First-principles data

bare monoclinic HfO2(001) in a rearranged form, recoil ejection of O from the surface, outward normal impulse on the oxygen atom, bound to the surface via 4 hafnium neighbors and recessed 2.13 Å from the highest atom, 1.06 nm² simulation cell at 0 K by RPBE on r2SCAN geometries (remark: not checked against measurements) → energy to remove a neutral O atom to infinity without relaxation 8.82 eV